DFT results

Formula & Symmetry & System & Functional & Result \\
\hline
C & Fd-3m, cubic & ε = +1.6% along [001], all other strain components zero & PET-OMAD-S (machine-learned potential) & energy relative to the unstrained cell 4.385 meV/atom; uniaxial stress, positive in tension 15.37 GPa \\
AlBAs2 & P-4m2 & -1% biaxial strain in the (001) plane & PET-OMAD-S (machine-learned potential) & energy relative to the unstrained cell 1.743 meV/atom; mean in-plane stress, positive in tension -1.555 GPa \\
cubic BaF2 & - & (111) biaxial strain, ε = -3% & PET-OMat-S (machine-learned potential) & energy relative to the unstrained cell 11.41 meV/atom; mean in-plane stress, positive in tension -3.032 GPa \\
HfSiC2 & R3m, rhombohedral & (0001) biaxial strain, ε = +0.5% & DFT (LDA) & energy relative to the unstrained cell 0.671 meV/atom; mean in-plane stress, positive in tension 1.725 GPa \\
TiSiC2 & P3m1, trigonal & uniaxially strained by +1.5% along [11-20] & DFT (r2SCAN) & energy relative to the unstrained cell 2.111 meV/atom; uniaxial stress, positive in tension 3.955 GPa \\
WC-type NbN & - & uniaxially strained by +1% along [11-20] & CHGNet 0.3.0 (machine-learned potential) & energy relative to the unstrained cell 0.556 meV/atom; uniaxial stress, positive in tension 1.589 GPa \\
2H-SiC & P63mc, hexagonal & (10-10) biaxial strain, ε = -1.5% & PBE+D3(BJ) & energy relative to the unstrained cell 8.400 meV/atom; mean in-plane stress, positive in tension -8.773 GPa \\
BeTe & F-43m & +0.5% uniaxial strain along [111] & GFN1-xTB (tight binding) & energy relative to the unstrained cell 0.293 meV/atom; uniaxial stress, positive in tension 0.873 GPa \\